According to optB88-vdW//rev-vdW-DF2, the reaction RhF6(g) + 3 [AlH(CH3)2]2(g) → Rh(s) + 1/2 Al(CH3)3(g) + 5 Al(CH3)2F(g) + 1/2 Al(CH3)F2(g) + 3 H2(g) (remark: this method missed its lab check, putting depositions too far uphill) has an electronic reaction energy of -13.83 eV, a reaction free energy with each gas at 1 bar (200 °C) of -17.82 eV, a reaction free energy with each gas at 1 bar (300 °C) of -18.59 eV and a reaction free energy with each gas at 1 bar (400 °C) of -19.37 eV. According to HSE06, Y on W's site in free-standing monolayer 2H-WS2 (remark: not checked against measurements) has a formation energy when neutral (from hcp Y and bcc W) of 1.12 eV. At the harmonic transition-state theory on r2SCAN+rVV10//rev-vdW-DF2 level, the reaction CHC(CF3)O* → CF3CO* + CH* on Ir(211) (remark: the same calculation in rev-vdW-DF2 missed its lab check on barriers) shows a log10 of the forward rate constant in s⁻¹ (200 °C) of 4.3, a log10 of the forward rate constant in s⁻¹ (300 °C) of 5.8, a log10 of the forward rate constant in s⁻¹ (400 °C) of 6.9 and a log10 of the backward rate constant in s⁻¹ (300 °C, per site at unit coverages) of -0.5. According to HSE06 on r2SCAN+rVV10 geometries, a freestanding (101)-oriented HfO2 thin film 6 cation layers thick, cut from the ferroelectric orthorhombic Pca2_1 phase (polar axis [001], no adsorbates) (remark: not checked against measurements; it may have no barrier to the lower form; only metastable) has a vacuum level at the polarization's positive face minus that at its negative face of -2.21 eV.